Calculations on Er substituting for Ba in cubic BaSnO3 (space group Pm-3m) (1 in 8) with DFT (PBEsol) (remark: doubtful) yield a M_tot per cell of 2.518 Bohr magnetons and a maximum atom-resolved spin moment of 2.535 Bohr magnetons.

With r2SCAN+D3(BJ), we obtain for a neutral vacancy on the Ga sublattice (VGa) (site 3 of 3) in As4Ga3In5P4 (space group Cm) (32 atoms/cell) (remark: doubtful: the moment doesn't fit the electron count, so bands are partly filled on this k-mesh) a M_tot per cell of 1.112 Bohr magnetons and a maximum atom-resolved spin moment of 0.199 Bohr magnetons.

With optB88-vdW, we obtain for a Mn substitutional on Re (MnRe) in a sheet of F2ORe (substituted fraction x = 1/8) (remark: doubtful: the moment doesn't fit the electron count, so bands are partly filled on this k-mesh) a M_tot per cell of 1.333 Bohr magnetons and a maximum atom-resolved spin moment of 2.630 Bohr magnetons.

Calculations on a neutral Hf vacancy (site 2 of 3) in Hf3TiVN5 (space group R3m) (40-atom cell) with HSE06 hybrid DFT yield a M_tot per cell of 9.474 Bohr magnetons and a maximum atom-resolved spin moment of 2.002 Bohr magnetons.

With r2SCAN+rVV10, we obtain for a Cu substitutional on Fe (CuFe) in beta-B4FeO7 (substituted fraction x = 1/4) a M_tot per cell of 13 Bohr magnetons.

With DFT (PBEsol), we obtain for a neutral N interstitial in YSc2InN4 (space group Pmmm) (32-atom cell) a M_tot per cell of 1 Bohr magnetons and a maximum atom-resolved spin moment of 0.257 Bohr magnetons.

With r2SCAN+D3(BJ), we obtain for a neutral vacancy on the O sublattice (VO) in BrCl2OTa (space group C2/m) (30 atoms/cell) a M_tot per cell of 2 Bohr magnetons and a maximum atom-resolved spin moment of 0.263 Bohr magnetons.

With DFT-LDA, we obtain for a Ta substitutional on Hf (TaHf) in Ba4HfO6 (space group R-3c) (substituted fraction x = 1/4) (remark: doubtful) a M_tot per cell of 0.489 Bohr magnetons and a maximum atom-resolved spin moment of 0.045 Bohr magnetons.

With r2SCAN+rVV10, we obtain for a neutral vacancy on the F sublattice (VF) (site 2 of 2) in lithium hexafluoroplumbate (Li2PbF6) (space group R3) (36 atoms/cell) a M_tot per cell of 1 Bohr magnetons and a maximum atom-resolved spin moment of 0.181 Bohr magnetons.

With DFT-LDA, we obtain for a Hg substitutional on In (HgIn) (site 2 of 3) in Al5As2In3P6 (space group Pm) (substituted fraction x = 1/6) (remark: doubtful) a M_tot per cell of 0.001 Bohr magnetons and a maximum atom-resolved spin moment of 0.000 Bohr magnetons.

Calculations on an In substitutional on Sn (InSn) (next to 4 S and 2 Se) in HfS2Se2Sn (space group C2/m) (substituted fraction x = 1/4) with rVV10 (remark: doubtful: it relaxed to a cell whose proportions differ from the given one's by over 8%) yield a M_tot per cell of 0.865 Bohr magnetons and a maximum atom-resolved spin moment of 0.166 Bohr magnetons.

Calculations on a S substitutional on O (SO) (2-fold site) in As2HfMnO8 (space group I-4m2) (substituted fraction x = 1/24) with r2SCAN+rVV10 (remark: not the ground state) yield a M_tot per cell of 15 Bohr magnetons and a maximum atom-resolved spin moment of 4.437 Bohr magnetons.

With PBEsol+SOC, we obtain for a Co substitutional on Li (CoLi) (site 2 of 2) in Li2O4RhSc (space group P2/m) (substituted fraction x = 1/8) a M_tot per cell of 2.014 Bohr magnetons, a maximum atom-resolved spin moment of 2.169 Bohr magnetons and a magnitude of the largest atomic orbital magnetic moment of 0.111 Bohr magnetons.

With HSE06 hybrid DFT, we obtain for an As substitutional on Sn (AsSn) in antiperovskite Ca3OSn (substituted fraction x = 1/8) (remark: doubtful) a M_tot per cell of 1.002 Bohr magnetons.

With DFT (PBEsol), we obtain for an As substitutional on Zn (AsZn) in zinc metasilicate (ZnSiO3) (space group Ibam) (substituted fraction x = 1/8) a M_tot per cell of 1 Bohr magnetons and a maximum atom-resolved spin moment of 0.292 Bohr magnetons.

With r2SCAN+D3(BJ)-ATM, we obtain for Hg substituting for Ga (site 1 of 3) in Ga5AlN6 (space group Pmm2) (1 in 20) (remark: doubtful: the moment doesn't fit the electron count, so bands are partly filled on this k-mesh) a M_tot per cell of 0.778 Bohr magnetons and a maximum atom-resolved spin moment of 0.169 Bohr magnetons.